Crystal & Case & Theory & Remark & Breaking Mo-N bond distance at the TS [Å] & net adsorbate charge at the transition state from Bader analysis [e] & Zero-point energy correction to the forward activation energy [eV] \\
\hline
N(CH$_3$)$_2$-elimination step of adsorbed Mo((CH$_3$)$_3$CN)2(N(CH$_3$)$_2$)2 on Mo(321) at an H areal density of 7.8 nm⁻², yielding Mo((CH$_3$)$_3$CN)2(N(CH$_3$)$_2$)* and N(CH$_3$)$_2$* & slab cell with a surface area of 1.67 nm² & rev-vdW-DF2 & the barrier may be far too high, as the path may not begin at the reactant's lowest pose; the saddle has no imaginary mode on a rigid slab & 3.06 & -1.88 & -0.01 \\